Computed values

[r2SCAN meta-GGA] VCo2AlO6 in R3: net magnetic moment = 0.40 μB per atom
[vdW-DF] NiO in R-3m, +5.4% shear strain between [1-100] and [0001]: net magnetic moment = 0.00 μB per atom
[DFT-LDA] BaMn2Sb2 in No. 139, +2.4% uniaxial strain parallel to [110] (remark: not the ground state): net magnetic moment = 1.36 μB per atom
[DFT-LDA] Sr3Co2O5Cl2 in I4/mmm: net magnetic moment = 0.27 μB per atom